First-principles data

hydroxylated α-cristobalite SiO$_{2}$(101) (single silanols, 4.9 OH/nm²), reaction O-Mg(C5H5)* + H2 → O-MgH* + CpH (co-reactant's ligand exchange; following O-H* + MgCp2 → O-Mg(C5H5)* + CpH; the grafted Mg is bonded to one O and one OH of the surface), 1.63 nm² cell by rev-vdW-DF2//r2SCAN+rVV10 (remark: r2SCAN+rVV10 missed its lab check on barriers) → activation barrier (from the adsorbed state) 1.07 eV, transition-state energy (relative to the separated reactants) 1.02 eV, reverse barrier (from the adsorbed products) 0.41 eV, overall barrier (largest rise from any state to a later one, desorption included) 1.26 eV
m-HfO$_{2}$, C dopant on an O site adjacent to a La dopant on a Hf site, on the O site with 3 Hf neighbours at a mean 2.08 Å, net spin 2 μB at charge +1 and 1 μB at charge 0, in a metastable form at charge 0 by HISS (remark: it has rearranged away from the named sites; one charge is never the lowest (negative U); this method missed its lab check) → transition level above valence band (+1/0) 3.72 eV, transition level below conduction band (+1/0) 2.86 eV